DFT results

* amorphous InGaZnO4 of low density (5.24 g/cm³), O atom (bonded to 1 In, 1 Ga and 1 Zn; to 1 In and 2 Ga without the defect; 3.10 Å from the defect) at an O vacancy holding two H (charge +2; as one H on metal and a hydroxyl; the missing O was bonded to 2 Ga and 1 Zn; nearest metals Ga at 1.7 Å, Ga at 1.9 Å, In at 4.0 Å, Ga at 4.0 Å and Zn at 4.2 Å): LAK on r²SCAN geometries (remark: such values missed their lab check; a learned potential made the glass) C_Q (e²qQ/h) of ¹⁷O -3.61 MHz